First-principles data

Ti2Mo3Si4 in P21/c, (100) surface, 12.3 Å film / hybrid DFT (HSE06) / DOS within ~0.2 eV of EF 0.488 states/eV per atom
HfNiSi3 in Cmmm, (100) surface, 7.7 Å film / HISS / DOS within ~0.2 eV of EF 0.237 states/eV per atom
Sc5CoNi4 in P4/mmm, (110) surface plane, 4.4 Å thick layer / hybrid DFT (HSE06) / DOS within ~0.2 eV of EF 0.518 states/eV per atom / near-EF spin polarization -8.46 % / maximum site-projected spin moment 1.610 μ_B
Ba2Cu4Zn5 in C2/m, (100) surface plane, 10.2 Å thick layer / optPBE-vdW / DOS within ~0.2 eV of EF 0.445 states/eV per atom
PuPd2Si2 in I4/mmm, (100) surface plane, 8.1 Å thick layer / PBEsol+SOC (remark: not the ground state) / DOS within ~0.2 eV of EF 1.595 states/eV per atom / maximum site-projected spin moment 4.963 μ_B / maximum on-site orbital magnetic moment (absolute value) 2.758 μ_B
Ca2Rh2Sb in C2/c, (010) surface plane, 11.3 Å thick layer / DFT-PBEsol / DOS within ~0.2 eV of EF 0.427 states/eV per atom
rock-salt ScAs, (001) surface plane, 16.2 Å thick layer / SOGGA / DOS within ~0.2 eV of EF 0.144 states/eV per atom
RhCo8 in I4/mmm, (100) surface plane, 7.5 Å thick layer / DFT-PBEsol / DOS within ~0.2 eV of EF 1.161 states/eV per atom / near-EF spin polarization -60.67 % / maximum site-projected spin moment 1.915 μ_B
RhAl3 in P63/mmc / DFT-PBEsol / DOS within ~0.2 eV of EF 0.211 states/eV per atom / Hill-averaged shear modulus GH 56.21 GPa / VRH-averaged elastic modulus E 149.2 GPa / elastic stiffness coefficient c11 234.4 GPa / elastic stiffness coefficient c12 163.2 GPa / elastic stiffness coefficient c13 48.14 GPa
CaCoPdGe2 in I-4m2, (100) surface plane, 8.1 Å thick layer / hybrid DFT (HSE06) / DOS within ~0.2 eV of EF 0.347 states/eV per atom / near-EF spin polarization 30.60 % / maximum site-projected spin moment 1.698 μ_B
CuZnAs in F-43m, (110) surface plane, 10.1 Å thick layer / r²SCAN+rVV10 / DOS within ~0.2 eV of EF 0.195 states/eV per atom
NbNiAs in Pnma, (100) surface plane, 9.4 Å thick layer / hybrid DFT (HSE06) / DOS within ~0.2 eV of EF 0.414 states/eV per atom
Sc5Sb4Se in Immm, (001) surface plane, 10.1 Å thick layer / DFT-PBEsol / DOS within ~0.2 eV of EF 0.440 states/eV per atom
Mg2YPd in Cmcm / mBEEF / DOS within ~0.2 eV of EF 0.552 states/eV per atom
MgV5Ru6 in Immm, (001) surface plane, 12.6 Å thick layer / DFT-PBEsol / DOS within ~0.2 eV of EF 0.913 states/eV per atom
HfMn2P2, (100) slab, approximately 8 Å thick, indexed in the ordered unit cell, with Fe on the outermost Mn sites / DFT-PBEsol / DOS within ~0.2 eV of EF 0.773 states/eV per atom / near-EF spin polarization -9.19 % / maximum site-projected spin moment 0.415 μ_B